Computed values

1. NbRu<sub>3</sub> (space group I4/mmm): PET-MAD-S 1.6 (machine-learned potential) energy of formation -0.11 eV/atom
2. MgZn<sub>3</sub>Hg<sub>2</sub>Te<sub>6</sub> (space group C2), +0.8% biaxial strain in the (001) plane: DFT (PBEsol) mean electron mass 0.06 m_e
3. In<sub>4</sub>PAs<sub>3</sub> (space group Amm2): PET-OMAD-S+D3(BJ) (machine-learned potential) elastic Debye temperature 242.8 K
4. Cu<sub>2</sub>Ge<sub>3</sub> (space group P6<sub>3</sub>/mmc): DFT (PBEsol) lowest optical phonon at the zone centre (negative if imaginary) 49.13 cm⁻¹
5. MoMn<sub>2</sub>Al<sub>5</sub> (space group I4/mmm), -3% uniaxial strain along [100]: DFT (r2SCAN) net moment 0.64 μB/atom
6. Ti<sub>5</sub>Mo<sub>4</sub>Ru (space group P4/mmm): MACE-MPA-0 (machine-learned potential) elastic constant C44 13.53 GPa, Poisson's ratio (Hill average) 0.417, longitudinal speed of sound in a polycrystal 4.806 km/s, transverse speed of sound in a polycrystal 1.810 km/s, elastic Debye temperature 244.5 K
7. ZnIn<sub>2</sub>CdF<sub>6</sub> (space group P4/mmm), at 3 GPa: hybrid DFT (HSE06) volume 15.5 Å³/atom
8. MgCdScN (space group P2<sub>1</sub>/m), Pm order with 56% unlike pairs: DFT-LDA density of states within about 0.4 eV of the Fermi level 0.598 states/eV per atom
9. Mg3Zn3S5Se (space group P1), -2.4% uniaxial strain along [100]: DFT (PBEsol) hole mass (harmonic mean over directions) 0.548 m_e, energy relative to the unstrained cell 2.472 meV/atom, uniaxial stress, positive in tension -1.460 GPa
10. Al<sub>2</sub>Cu<sub>3</sub> (space group R-3m): DFT (r2SCAN) density 6.202 g/cm³, mean distance to the nearest neighbour 2.528 Å, lattice constant a 2.710 Å, lattice constant c 30.90 Å, mean distance from the Al site to its 12 nearest neighbours 2.695 Å; vs experimental value: Al2Cu3 (δ): density 6.25 g/cm³
11. WRu2Zn (space group P4/mmm): DFT (PBEsol) density 13.46 g/cm³, mean distance to the nearest neighbour 2.623 Å, lattice constant a 3.053 Å, lattice constant c 5.973 Å, mean distance from the Ru site to its 12 nearest neighbours 2.757 Å
12. MoInO<sub>4</sub> (space group Cmmm): BEEF-vdW (remark: doubtful) mean electron mass 0.64 m_e
13. Nb2TaVSi4Sb4 (space group I4mm), on the lattice of Nb2TaVGe4Sb4: DFT (r2SCAN) mean distance to the nearest neighbour 2.716 Å, mean distance from the Si site to its 8 nearest neighbours 2.654 Å
14. Nb6ON5 (space group I4/mmm): rMS-RPBEl volume 12.7 Å³/atom
15. Fe2IrRh3Pt3 (space group Cm), +1.5% biaxial strain in the (010) plane, other dimensions held: hybrid DFT (HSE06) (remark: not the ground state) net moment 1.28 μB/atom
16. AgNCO (space group R3m): vdW-DF2 lowest optical phonon at the zone centre (negative if imaginary) 67.52 cm⁻¹